Computed values

a-InGaZnO4 at a low density of 5.24 g/cm³, H atom (neighbours Ga at 1.69 Å (which has 4 O), Ga at 1.85 Å (4 O); nearest O at 2.60 and 2.79 Å) at an O vacancy holding two H (charge +2; as one H on metal and a hydroxyl; the missing O was bonded to 2 Ga and 1 Zn; nearest metals Ga at 1.9 Å, Ga at 1.9 Å, Zn at 2.6 Å, In at 3.6 Å and Ga at 3.8 Å) by LAK on r2SCAN geometries (remark: such values missed their lab check, which had only other elements; a learned potential made the glass) => ²H NMR quadrupolar coupling parameter C_Q 0.075 MHz, quadrupolar asymmetry 0.10
amorphous mixed oxide of indium, gallium and zinc in the atomic proportions 4:1:1, H atom (neighbours In at 1.81 Å (which has 4 O), In at 2.02 Å (5 O), In at 2.40 Å (5 O); nearest O at 2.42 and 2.56 Å) at interstitial H (charge -1; as H on metal; nearest metals In at 1.8 Å, In at 2.0 Å, In at 2.4 Å, In at 3.2 Å and In at 3.6 Å) by HSE06 on r2SCAN geometries (remark: such values missed their lab check, which had only other elements; a learned potential made the glass; the structure isn't a minimum in HSE06; usually not the lowest form at this charge; includes a lasting rearrangement of the glass) => ²H NMR quadrupolar coupling parameter C_Q 0.066 MHz, quadrupolar asymmetry 0.33
amorphous mixed oxide of indium, gallium and zinc in the atomic proportions 10:1:1, H atom (neighbours In at 1.96 Å (which has 4 O), In at 2.26 Å (5 O), In at 2.35 Å (5 O); nearest O at 2.69 and 2.74 Å) at an O vacancy holding one H (charge +1; as H on metal; the missing O was bonded to 4 In; nearest metals In at 2.2 Å, In at 2.2 Å, In at 2.3 Å, In at 2.3 Å and In at 3.4 Å) by LAK on r2SCAN geometries (remark: such values missed their lab check, which had only other elements; a learned potential made the glass) => ²H NMR quadrupolar coupling parameter C_Q 0.025 MHz, quadrupolar asymmetry 0.54
amorphous mixed oxide of indium, gallium and zinc in the atomic proportions 5:1:3, H atom (of a hydroxyl; nearest O at 0.997 and 1.74 Å; its O has Zn at 1.96 Å (which has 4 O), In at 2.20 Å (6 O), In at 2.63 Å (6 O)) at interstitial H (charge +1; as a hydroxyl; nearest metals Zn at 2.4 Å, In at 2.5 Å, In at 2.8 Å, In at 3.0 Å and In at 3.1 Å) by LAK on r2SCAN geometries (remark: such values missed their lab check, which had only other elements; a learned potential made the glass) => ²H NMR quadrupolar coupling parameter C_Q 0.199 MHz, quadrupolar asymmetry 0.11
amorphous mixed oxide of indium, gallium and zinc in the atomic proportions 2:1:2, H atom (of a hydroxyl; nearest O at 0.969 and 2.67 Å; its O has In at 2.16 Å (which has 6 O), In at 2.31 Å (6 O)) at interstitial H (charge +1; as a hydroxyl; nearest metals In at 2.6 Å, In at 2.7 Å, Zn at 2.7 Å, Zn at 2.8 Å and Zn at 3.0 Å) by LAK on r2SCAN geometries (remark: such values missed their lab check, which had only other elements; a learned potential made the glass) => ²H NMR quadrupolar coupling parameter C_Q 0.299 MHz, quadrupolar asymmetry 0.02
amorphous In-Ga mixed oxide with a molar In-to-Ga ratio of 1:1, H atom (neighbours Ga at 1.69 Å (which has 4 O), In at 2.03 Å (5 O); nearest O at 2.48 and 2.48 Å) at interstitial H (charge -1; as H on metal; nearest metals Ga at 1.7 Å, In at 2.0 Å, In at 2.7 Å, Ga at 3.0 Å and In at 3.6 Å) by HSE06 on r2SCAN geometries (remark: such values missed their lab check, which had only other elements; a learned potential made the glass; usually not the lowest form at this charge) => ²H NMR quadrupolar coupling parameter C_Q 0.074 MHz, quadrupolar asymmetry 0.16
amorphous In-Ga-Zn oxide (In:Ga:Zn = 1:3:2), H atom (neighbours Ga at 1.81 Å (which has 4 O), In at 2.00 Å (5 O), In at 2.30 Å (5 O); nearest O at 2.40 and 2.40 Å) at an O vacancy holding two H (charge +2; as one H on metal and a hydroxyl; the missing O was bonded to 2 In and 1 Ga; nearest metals Ga at 1.9 Å, In at 2.1 Å, In at 2.2 Å, Ga at 3.2 Å and Ga at 3.2 Å) by DFT-r2SCAN (remark: such values missed their lab check, which had only other elements; a learned potential made the glass) => ²H NMR quadrupolar coupling parameter C_Q -0.031 MHz, quadrupolar asymmetry 0.57
amorphous In-Zn mixed oxide with a molar In-to-Zn ratio of 1:3, H atom (neighbours Zn at 1.76 Å (which has 3 O), In at 1.85 Å (5 O); nearest O at 2.54 and 2.71 Å) at an O vacancy holding two H (charge +2; as one H on metal and a hydroxyl; the missing O was bonded to 3 In and 1 Zn; nearest metals Zn at 2.1 Å, In at 2.1 Å, In at 2.2 Å, In at 2.7 Å and Zn at 2.8 Å) by HSE06 on r2SCAN geometries (remark: such values missed their lab check, which had only other elements; a learned potential made the glass) => ²H NMR quadrupolar coupling parameter C_Q 0.054 MHz, quadrupolar asymmetry 0.48
amorphous mixed oxide of indium, gallium and zinc in the atomic proportions 2:2:1, H atom (neighbours Ga at 1.66 Å (which has 4 O), Zn at 1.81 Å (4 O); nearest O at 2.34 and 2.38 Å) at interstitial H (charge -1; as H on metal; nearest metals Ga at 1.7 Å, Zn at 1.8 Å, Zn at 2.7 Å, Ga at 3.0 Å and Ga at 3.1 Å) by HSE06 on r2SCAN geometries (remark: such values missed their lab check, which had only other elements; a learned potential made the glass; usually not the lowest form at this charge) => ²H NMR quadrupolar coupling parameter C_Q 0.048 MHz, quadrupolar asymmetry 0.61
amorphous Ga2O3, H atom (neighbours Ga at 1.56 Å (which has 3 O), Ga at 2.04 Å (3 O); nearest O at 2.55 and 2.56 Å) at an O vacancy holding one H (charge -1; as H on metal; the missing O was bonded to 3 Ga; nearest metals Ga at 1.5 Å, Ga at 1.7 Å, Ga at 2.2 Å, Ga at 2.9 Å and Ga at 3.4 Å) by HSE06 on r2SCAN geometries (remark: such values missed their lab check, which had only other elements; a learned potential made the glass; metals trap two of the electrons, and in HSE06 such forms are almost never as stable as charge +1; includes a lasting rearrangement of the glass) => ²H NMR quadrupolar coupling parameter C_Q 0.081 MHz, quadrupolar asymmetry 0.18